{"compound": "NbAs", "space_group": "I41md", "system": "free-standing 0.81 nm diameter [100] nanowire, 10 atoms per repeat, as Nb5As5", "method": "RPBE on rescaled r²SCAN geometries", "remark": "not checked against measurements", "energy per atom relative to the bulk crystal at 0 K [eV per atom]": 0.691, "excess energy normalized by the nominal surface area at 0 K [J/m^2]": 1.24}
{"compound": "the gas-phase silylation InCl3 + SiHCl3 → In(SiCl3)Cl2 + HCl", "method": "ωB97X-D3(BJ)", "bond length r(In–Cl) (reactant 1, reacting bond) [Å]": 2.28, "Mayer bond order (MBO) of the reactive In–Cl bond in the first reactant": 1.06, "Hirshfeld atomic charge on indium in reactant 1 [e]": 0.67, "reacting H-Si bond distance in reactant 2 [Å]": 1.47, "BO_Mayer(H–Si) of the reacting bond in reactant 2": 0.94}
{"compound": "CH3O(ads) on Cl-precovered Ir(111) with an Cl areal density of 7.8 × 10^14 cm⁻²", "system": "1.03 nm² cell", "method": "optB88-vdW//rev-vdW-DF2", "remark": "the same calculation in rev-vdW-DF2 missed its lab check on clean surfaces; the layer rearranges into a higher form than its reference, and a lower one may exist; the search may have missed a lower arrangement of the layer", "energy of formation from CH4(g), H2O(g) and H2(g) [eV]": 1.57, "change in E_ads with respect to the pristine surface (positive = less strongly bound) [eV]": 0.50}
{"compound": "a-InZnO (In:Zn = 1:1)", "system": "O atom (bonded to 1 In and 3 Zn; 3.17 Å from the defect) at an O vacancy (charge 0; the missing O was bonded to 3 In and 1 Zn; nearest metals Zn at 1.9 Å, In at 2.1 Å, In at 2.2 Å, In at 2.7 Å and Zn at 3.3 Å)", "method": "HSE06 on r²SCAN geometries", "remark": "such values missed their lab check; a learned potential made the glass; the structure isn't a minimum in HSE06; it may ionize in a larger cell", "C_Q (e²qQ/h) of ¹⁷O [MHz]": -1.87}
{"compound": "SnCl4 adsorbed on bare NiAl(110)", "system": "coverage 1.08 per nm², reacted: split into SnCl3 (on Al and Ni) and Cl (on Al and Ni), 1 Sn-Cl bond opened", "method": "r²SCAN+rVV10", "remark": "this method missed its lab check; other products may be lower", "reactive adsorption energy E_ads vs. gas-phase adsorbate (more negative = stronger binding) [eV]": -3.23}
{"compound": "a-GaZnO (Ga:Zn = 1:2)", "system": "Zn atom (bonded to 4 O; 3.06 Å from the defect) at interstitial H (charge -1; as a hydroxyl; nearest metals Ga at 2.3 Å, Ga at 2.5 Å, Ga at 2.6 Å, Zn at 3.1 Å and Zn at 3.1 Å)", "method": "LAK on r²SCAN geometries", "remark": "such values missed their lab check; a learned potential made the glass; metals trap two of the electrons, and in HSE06 such forms are almost never as stable as charge +1", "⁶⁷Zn quadrupole coupling constant (C_Q) [MHz]": -12.6}
{"compound": "low-cristobalite SiO2(101) carrying 4.9 single silanol (≡Si–OH) sites per nm²", "system": "etch step (*O)3Si(NH2) + H2O(g) → (*O)3Si(OH) + NH3(g) (H2O replacing NH2), 1.63 nm² cell", "method": "HSE06-D3(BJ)//r²SCAN+rVV10", "remark": "r2SCAN+rVV10 missed its lab check on barriers", "activation barrier relative to the adsorbed reactants [eV]": 1.54, "ΔE_TS vs. isolated reactants [eV]": 0.81, "reverse barrier height measured from the adsorbed product state [eV]": 1.37}
{"compound": "bare (010) surface of NiSi (space group Pnma, b < a and b < c)", "system": "C atom (in C3H9Si; bonded to 3 H and Si; one of 3 alike) of reacted SiMe3Cl (split into C3H9Si (on Si) and Cl (on Si)), coverage 0.89 per nm²", "method": "r²SCAN ΔSCF on r²SCAN+rVV10 geometries", "remark": "its lab check passed, but had no case like this; the thin slab distorts; the surface is metastable, as it has a lower form; other products may be lower", "C 1s core-level binding energy relative to E_F (calibrated against one experimental peak) [eV]": 283.61}